First-principles data

Calculations on Co on Zr's site in monoclinic ZrO2 (space group P21/c) (net spin 5 μB at charge 0 and 4 μB at charge -1) with DD-r2SCAN (remark: such values missed their lab check) yield a vertical PL energy, conduction band electron captured by the defect at q = 0 of 3.30 eV.

Calculations on La,Al-codoped m-Hf<sub>0.5</sub>Zr<sub>0.5</sub>O<sub>2</sub> (P21/c), 3.12% La and 3.12% Al per cation site, compensating V_O on 1.56% of O sites (0 GPa, Hf<sub>15</sub>Zr<sub>15</sub>LaAlO<sub>63</sub> quasirandom supercell, single configuration) with HSE06 hybrid DFT (remark: not checked against measurements) yield a calculated energy band gap (counting any defect levels) of 5.09 eV.

Calculations on the reaction MeSO3H → O3SMe* + H* (by O-H scission, opening one of the surface's Si-O bonds; MeSO3H = methanesulfonic acid) on amorphous SiO<sub>2</sub> with 4.1 OH per 100 Å² of surface (supercell area of 1.45 nm²) with optB88-vdW//r2SCAN+rVV10 (remark: not checked against measurements; one patch of a glass that a learned potential made; the slab has a lower form) yield a final-state energy with products adsorbed, relative to reactants at infinite separation of -1.24 eV.

With r2SCAN+rVV10, we obtain for wurtzite Al<sub>0.67</sub>Sc<sub>0.33</sub>N(0001) sandwiched between short-circuited Ti-terminated TiB<sub>2</sub>(0001) electrodes (8-cation-plane alloy film, zigzag-chain minority-cation order, AlB<sub>2</sub>-type TiB<sub>2</sub> strained to match, abrupt contacts, single-domain state) (remark: not checked against measurements; the electrode is strained by up to 6.8%) a ratio of the out-of-plane polarization in the middle of the film to that of the bulk of 107 %.